LDA (VWN) gives RhAl2Ni (space group P3m1) a density of states within about 0.2 eV of the Fermi level of 0.641 states/eV per atom and a mean Fermi velocity of 3.798 10⁵ m/s.

PET-MAD-S 1.6 (machine-learned potential) gives Pb2Pd3Al (space group R-3m) (remark: without LO-TO splitting) a highest zone-center phonon frequency of 266 cm⁻¹.